- Ti2GaAl (space group No. 65): PBE volume per atom 16.0 Å³/atom
- Mg2HgSn2S5 (space group No. 139): PBE volume per atom 21.7 Å³/atom
- Si2GeO6 (space group No. 5): r²SCAN+rVV10 volume per atom 12.6 Å³/atom
- Al6P5As (space group No. 115), at 4 GPa: r²SCAN+D3(BJ) volume per atom 19.9 Å³/atom